With r²SCAN+rVV10//rev-vdW-DF2, we obtain for Ir(CH2CHCH2)3* → Ir(CH2CHCH2)2* + CH2CHCH2* on Ir(111) precovered with 5.0 O atoms/nm² (1.61 nm² surface supercell) (remark: the same calculation in rev-vdW-DF2 missed its lab check on clean surfaces' barriers; DFT didn't follow the whole path) an activation energy from the adsorbed reactant of 0.17 eV.
With rev-vdW-DF2, we obtain for Ru(acac)3* → Ru(acac)2* + acac* on CH3-modified Ru(0001) (CH3 coverage 5.0 nm⁻²) (1.59 nm² cell, acac: acetylacetonate) (remark: this method missed its lab check on clean surfaces' barriers; the barrier may be too high, as the path starts above the reactants' lowest state; a lower path may have been missed) an activation energy from the adsorbed reactant of 2.01 eV and an Ea,app (from the gas-phase reactant) of 0.86 eV.
Calculations on F–H bond cleavage in adsorbed HF on Rh(100), leaving F* and H* with r²SCAN+rVV10//rev-vdW-DF2 (remark: the same calculation in rev-vdW-DF2 missed its lab check) yield an activation energy from the adsorbed reactant of 0.31 eV and an Ea,app (from the gas-phase reactant) of 0.01 eV.
With optB88-vdW//rev-vdW-DF2, we obtain for the reaction Mo((CH3)3CN)2(N(CH3)2)2* → Mo((CH3)3CN)(N(CH3)2)2* + (CH3)3CN* on Mo(321) precovered with 1.8 (CH3)3CN per nm² (1.67 nm² surface supercell) (remark: the same calculation in rev-vdW-DF2 missed its lab check on clean surfaces' barriers; it may split as it lands) an activation energy from the adsorbed reactant of 0.61 eV.
With optB88-vdW//rev-vdW-DF2, we obtain for RuH(PF3)* → RuH* + PF3* on Al/Ru-terminated RuAl(110) (remark: the same calculation in rev-vdW-DF2 missed its lab check; a ligand is bound by another atom than usual; the saddle has no imaginary mode on a rigid slab) an activation energy from the adsorbed reactant of 0.12 eV.
Calculations on the reaction CH3CCHC(CH3)O* → CH3CCHCCH3* + O* on Al-terminated Ni2Al3(10-11) with r²SCAN+rVV10//rev-vdW-DF2 (remark: the same calculation in rev-vdW-DF2 missed its lab check) yield an activation energy from the adsorbed reactant of 0.39 eV.
With RPBE//rev-vdW-DF2, we obtain for the reaction Al(dmap)* → Al* + dmap* on Al/Cu-terminated η2-CuAl(001) (axes b < c < a) (dmap: 1-dimethylamino-2-propoxide) (remark: DFT didn't follow the whole path) an activation energy from the adsorbed reactant of 1.23 eV.
With rev-vdW-DF2, we obtain for the surface reaction CHCCHC* → CCHCC* + H* over θ-CuAl2(101) (Al/Cu termination) (remark: this method missed its lab check) an activation energy from the adsorbed reactant of 1.59 eV.
With rev-vdW-DF2, we obtain for the reaction cyclo[C(CH3)N(CH3)SiN(CH3)]* → SiN(C(CH3)(NCH3))(CH3)* on Ni/Si-terminated NiSi(010) (axes b < a < c) (remark: this method missed its lab check) an activation energy from the adsorbed reactant of 0.19 eV.
Calculations on the reaction SiH2Cl2* → SiHCl2* + H* on Si-terminated CoSi2(111) precovered with 2.7 Me-amd per nm² (1.49 nm² cell, Me-amd: N,N'-dimethylacetamidinate) with RPBE//rev-vdW-DF2 (remark: the layer has a lower arrangement that the search missed; the reactant is unbound in this method, so this means little) yield an activation energy from the adsorbed reactant of 0.41 eV.
With r²SCAN+rVV10//rev-vdW-DF2, we obtain for bond cleavage in Si3H8* giving SiH3SiH2SiH2* + H* on Si-terminated C54-TiSi2(111) after preadsorption of 15.4 F atoms nm⁻² (1.36 nm² surface supercell) (remark: the same calculation in rev-vdW-DF2 missed its lab check on clean surfaces' barriers; the surface itself rearranges; the layer rearranges into a lower form than its reference; an adsorbed state may be short-lived; it may split as it lands; the layer has a lower arrangement that the search missed; counts from the reactant's rearranged layer; may include a further rebuilding of the surface) an activation energy from the adsorbed reactant of 1.47 eV.